Computed values

* Hf2 O8 Si1 Sn1 in Cmm2, #35, neutral Si-on-Hf antisite defect (site 1 of 2), periodic cell with 24 atoms: WC calculated widest gap near the Fermi level 2.244 eV, calculated gap between filled and empty levels 2.244 eV